Crystal	System	Theory	Remark	Result
AlH(CH3)Br* dissociation to AlH(CH3)* + Br* on the (110) face of the γ phase of TiAl, Al-terminated	-	harmonic transition-state theory on RPBE//rev-vdW-DF2	-	log10 of the forward rate constant in s⁻¹ (200 °C) 11.0; log10 of the forward rate constant in s⁻¹ (300 °C) 11.3; log10 of the forward rate constant in s⁻¹ (400 °C) 11.5; log10 of the backward rate constant in s⁻¹ (300 °C, per site at unit coverages) 11.7; log10 of the reaction probability per collision from the gas (300 °C) 0.0
reaction cyclo[CH2CH2CHCHCH]* → CpH* + H* on Si-terminated C54-TiSi2(111)	-	harmonic transition-state theory on rev-vdW-DF2	this method missed its lab check on barriers	log10 of the forward rate constant in s⁻¹ (200 °C) 6.5; log10 of the forward rate constant in s⁻¹ (300 °C) 7.6; log10 of the forward rate constant in s⁻¹ (400 °C) 8.4; log10 of the backward rate constant in s⁻¹ (300 °C, per site at unit coverages) 9.7
reaction Ru(C2H5)Cp(CO)* → RuCp(CO)* + C2H5* on Ru(0001)	-	harmonic transition-state theory on r2SCAN+rVV10//rev-vdW-DF2	the same calculation in rev-vdW-DF2 missed its lab check on barriers	log10 of the forward rate constant in s⁻¹ (200 °C) 9.9; log10 of the forward rate constant in s⁻¹ (300 °C) 10.5; log10 of the forward rate constant in s⁻¹ (400 °C) 10.9; log10 of the backward rate constant in s⁻¹ (300 °C, per site at unit coverages) 3.7
bond scission of adsorbed CH2CHC that gives CHCHC* and H* on molybdenum (321)	-	harmonic transition-state theory on RPBE//rev-vdW-DF2	-	log10 of the forward rate constant in s⁻¹ (200 °C) 7.7; log10 of the forward rate constant in s⁻¹ (300 °C) 8.6; log10 of the forward rate constant in s⁻¹ (400 °C) 9.3; log10 of the backward rate constant in s⁻¹ (300 °C, per site at unit coverages) 4.1
dissociation of adsorbed Ta(NH)Cl2 to adsorbed TaCl2 and NH on N-terminated ε-TaN(10-11)	-	harmonic transition-state theory on r2SCAN+rVV10//rev-vdW-DF2	the same calculation in rev-vdW-DF2 missed its lab check on barriers; the saddle has no imaginary mode on a rigid slab; the barrier may be far too high, as the path may not begin at the reactant's lowest pose	log10 of the forward rate constant in s⁻¹ (200 °C) 1.6; log10 of the forward rate constant in s⁻¹ (300 °C) 3.5; log10 of the forward rate constant in s⁻¹ (400 °C) 4.9; log10 of the backward rate constant in s⁻¹ (300 °C, per site at unit coverages) 7.6
surface reaction SiF* + H* → HF* + Si* on the Si-terminated CoSi2(111) surface	-	harmonic transition-state theory on r2SCAN+rVV10//rev-vdW-DF2	the same calculation in rev-vdW-DF2 missed its lab check on barriers	log10 of the forward rate constant in s⁻¹ (200 °C, per site at unit coverages) -14.3; log10 of the forward rate constant in s⁻¹ (300 °C, per site at unit coverages) -9.4; log10 of the forward rate constant in s⁻¹ (400 °C, per site at unit coverages) -6.0; log10 of the backward rate constant in s⁻¹ (300 °C, per site at unit coverages) 6.9
reaction Ni(CH3CH(CH2)CH3)(tmeda)Cl* → Ni(tmeda)Cl* + CH3CH(CH2)CH3* on Al/Ni-terminated NiAl(110)	tmeda: tetramethylethylenediamine	harmonic transition-state theory on r2SCAN+rVV10//rev-vdW-DF2	the same calculation in rev-vdW-DF2 missed its lab check on barriers	log10 of the forward rate constant in s⁻¹ (200 °C) 4.0; log10 of the forward rate constant in s⁻¹ (300 °C) 5.6; log10 of the forward rate constant in s⁻¹ (400 °C) 6.8; log10 of the backward rate constant in s⁻¹ (300 °C, per site at unit coverages) -2.7
the reaction CH3CHC* → CH2CHC* + H* on Rh(111)	-	harmonic transition-state theory on r2SCAN+rVV10//rev-vdW-DF2	the same calculation in rev-vdW-DF2 missed its lab check on barriers; the slab's lower magnetic state isn't used	log10 of the forward rate constant in s⁻¹ (200 °C) 6.6; log10 of the forward rate constant in s⁻¹ (300 °C) 7.7; log10 of the forward rate constant in s⁻¹ (400 °C) 8.4; log10 of the backward rate constant in s⁻¹ (300 °C, per site at unit coverages) 7.2
bond scission of adsorbed CH3NCH2 that gives CH2NCH2* and H* on copper (111)	-	harmonic transition-state theory on r2SCAN+rVV10//rev-vdW-DF2	the same calculation in rev-vdW-DF2 missed its lab check on barriers	log10 of the forward rate constant in s⁻¹ (200 °C) 3.2; log10 of the forward rate constant in s⁻¹ (300 °C) 4.7; log10 of the forward rate constant in s⁻¹ (400 °C) 5.8; log10 of the backward rate constant in s⁻¹ (300 °C, per site at unit coverages) 7.6; log10 of the reaction probability per collision from the gas (300 °C) -3.6
the reaction SiBr2I* → SiBr2* + I* on Si-terminated NbSi2(10-12)	-	harmonic transition-state theory on rev-vdW-DF2	this method missed its lab check on barriers	log10 of the forward rate constant in s⁻¹ (200 °C) 11.7; log10 of the forward rate constant in s⁻¹ (300 °C) 11.8; log10 of the forward rate constant in s⁻¹ (400 °C) 11.9; log10 of the backward rate constant in s⁻¹ (300 °C, per site at unit coverages) 8.1
the reaction MoF6* + SiH3* → MoF5* + SiH3F* on Si-terminated tetragonal MoSi2(112)	-	harmonic transition-state theory on RPBE//rev-vdW-DF2	the saddle is only one stage's, and another may be higher; DFT didn't follow the whole path	log10 of the forward rate constant in s⁻¹ (200 °C, per site at unit coverages) -5.7; log10 of the forward rate constant in s⁻¹ (300 °C, per site at unit coverages) -2.6; log10 of the forward rate constant in s⁻¹ (400 °C, per site at unit coverages) -0.4; log10 of the backward rate constant in s⁻¹ (300 °C, per site at unit coverages) 0.5
*Ta(CH3)3Cl2 + *AlCl2 → *Ta(CH3)3Cl + *AlCl3 on Al-terminated Al3Ta(110)	-	harmonic transition-state theory on RPBE//rev-vdW-DF2	an adsorbed state has a lower form, perhaps behind a barrier; the barrier may be too low, as DFT didn't follow the whole path; no saddle, as the path falls straight to the products	log10 of the forward rate constant in s⁻¹ (200 °C, per site at unit coverages) 3.5; log10 of the forward rate constant in s⁻¹ (300 °C, per site at unit coverages) 4.7; log10 of the forward rate constant in s⁻¹ (400 °C, per site at unit coverages) 5.5